First-principles data

Within GFN1-xTB (tight binding), a nanosheet of molybdenum sulfoselenide (remark: doubtful: the cell and its end members may not have kept one structure) is found to have an alloy formation energy referenced to the corresponding MoS2 and MoSe2 sheets of -12.23 meV per atom.
A nanosheet of ordered MoSe0.5S1.5 was studied in Stillinger-Weber (force field) (remark: doubtful: the cell and its end members may not have kept one structure), where its alloy formation energy referenced to the corresponding MoS2 and MoSe2 sheets equals 10.29 meV per atom.
Within WC, a nanosheet of Mo3Se5S (remark: doubtful: it includes the strain energy of another functional's geometry) is found to have an alloy formation energy referenced to the corresponding MoS2 and MoSe2 sheets of -0.014 meV per atom.